First-principles data

[r2SCAN+rVV10] P4/mmm Sr2Nb5O9(001) on P4/mmm Ba2Nb5O9(001): work of separation per unit area = 2.63 J m⁻², shortest nearest-neighbour distance across the interface = 2.07 Å, contact potential difference = -1.76 eV
[r2SCAN+rVV10] cubic CuI(110)/tetragonal CuAlS2(110) interface: work of separation per unit area = 0.342 J m⁻², shortest nearest-neighbour distance across the interface = 2.20 Å, dipole-induced potential shift at the interface = -0.658 eV
[r2SCAN+rVV10] tetragonal Ba4As2O(001)/cubic InAs(110) interface: work of separation per unit area = 0.647 J m⁻², shortest nearest-neighbour distance across the interface = 2.56 Å, dipole-induced potential shift at the interface = -1.46 eV
[r2SCAN+rVV10] P42/ncm AuBr(001) on R-3m CuCrO2(1-102): work of separation per unit area = 0.358 J m⁻², shortest nearest-neighbour distance across the interface = 3.08 Å, dipole-induced potential shift at the interface = -0.227 eV
[r2SCAN+rVV10] hexagonal LaZn5(10-10)/rock-salt MgO(100) interface (remark: this method failed a lab check: work of separation): work of separation per unit area = 0.792 J m⁻²
[r2SCAN+rVV10] rhombohedral BaTiF6(11-20)/zinc-blende ZnTe(110) interface: work of separation per unit area = 0.143 J m⁻², shortest nearest-neighbour distance across the interface = 2.48 Å, dipole-induced potential shift at the interface = -0.124 eV
[r2SCAN+rVV10] cubic SrO(100)/rhombohedral ZnTiO3(0001) interface: work of separation per unit area = 1.22 J m⁻², shortest nearest-neighbour distance across the interface = 1.91 Å, dipole-induced potential shift at the interface = -0.808 eV
[r2SCAN+rVV10] cubic LaS(100)/fcc Cu(100) interface, coincidence cell 3: work of separation per unit area = 1.70 J m⁻², shortest nearest-neighbour distance across the interface = 2.71 Å, contact potential difference = -2.51 eV
[r2SCAN+rVV10] orthorhombic Pd3B(010)/orthorhombic AlGaN2(010) [wurtzite (10-10)] interface, coincidence cell 4 (remark: this method failed a lab check: work of separation): work of separation per unit area = 2.28 J m⁻²
[r2SCAN+rVV10] Fm-3m Na2Se(111) on P-3m1 Ge2As2Te5(0001): work of separation per unit area = 0.264 J m⁻², shortest nearest-neighbour distance across the interface = 3.19 Å, dipole-induced potential shift at the interface = -0.634 eV
[r2SCAN+rVV10] Cu(001) on MgO(001) (rock salt structure) (remark: this method failed a lab check: a work of adhesion's change between two substrates): interface separation energy = 0.760 J m⁻², interfacial work of adhesion (bounded above by 2γ of the metal) = 0.763 J m⁻², Young contact angle θY = 128 degrees [measured: Cu on MgO: work of adhesion = 1.92 J/m² ((100) face, solid metal particles, ultrahigh vacuum, adsorption calorimetry)]
[r2SCAN+rVV10] cubic InP(100)/SnSe(010) [Cmcm] interface: work of separation per unit area = 0.540 J m⁻², shortest nearest-neighbour distance across the interface = 2.79 Å, dipole-induced potential shift at the interface = 0.289 eV
[r2SCAN+rVV10] fcc Al(100)/cubic YMg(100) interface: work of separation per unit area = 2.32 J m⁻², shortest nearest-neighbour distance across the interface = 2.83 Å, contact potential difference = 1.36 eV
[r2SCAN+rVV10] hexagonal GaS(0001)/hexagonal LaBr3(10-10) interface: work of separation per unit area = 0.149 J m⁻², shortest nearest-neighbour distance across the interface = 3.42 Å, dipole-induced potential shift at the interface = -0.00139 eV
[r2SCAN+rVV10] tetragonal SnO2(101)/orthorhombic Ca2SnO4(010) interface, coincidence cell 3: work of separation per unit area = 1.48 J m⁻², shortest nearest-neighbour distance across the interface = 2.05 Å, dipole-induced potential shift at the interface = 2.36 eV
[r2SCAN+rVV10] P6/mmm YCo5(0001) on I4/mcm CuAl2(110): work of separation per unit area = 4.71 J m⁻², shortest nearest-neighbour distance across the interface = 2.37 Å, contact potential difference = 0.0713 eV
[r2SCAN+rVV10] η′-Cu6Sn5(001)/orthorhombic NiSi(111) interface: work of separation per unit area = 2.55 J m⁻², shortest nearest-neighbour distance across the interface = 2.30 Å, contact potential difference = -0.0662 eV
[r2SCAN+rVV10] Fm-3m HoAs(100) on Pm-3m ScF3(100) (remark: this method failed a lab check: work of separation): work of separation per unit area = 0.555 J m⁻²
[r2SCAN+rVV10] cubic BaZrO3(100)/tetragonal InGaAs2(001) [zincblende (100)] interface, coincidence cell 3: work of separation per unit area = 1.20 J m⁻², shortest nearest-neighbour distance across the interface = 1.89 Å, dipole-induced potential shift at the interface = -1.20 eV
[r2SCAN+rVV10] cubic YZn(110)/cubic SrS(100) interface, coincidence cell 2 (remark: this method failed a lab check: work of separation): work of separation per unit area = 0.696 J m⁻²
[r2SCAN+rVV10] cubic NaCl(100)/rock-salt LiH(100) interface: work of separation per unit area = 0.217 J m⁻², shortest nearest-neighbour distance across the interface = 2.74 Å, dipole-induced potential shift at the interface = -0.0602 eV
[r2SCAN+rVV10] Fd-3m MgAl2O4(110) on F-43m SiGe(110): work of separation per unit area = 1.44 J m⁻², shortest nearest-neighbour distance across the interface = 1.75 Å, dipole-induced potential shift at the interface = -1.71 eV
[r2SCAN+rVV10] fcc Pt(100)/hexagonal BeO(10-10) interface, coincidence cell 4 (remark: this method failed a lab check: work of separation): work of separation per unit area = 1.40 J m⁻²
[r2SCAN+rVV10] cubic BaO(100)/tetragonal SrS2(112) interface, coincidence cell 3: work of separation per unit area = 0.625 J m⁻², shortest nearest-neighbour distance across the interface = 2.45 Å, dipole-induced potential shift at the interface = -1.61 eV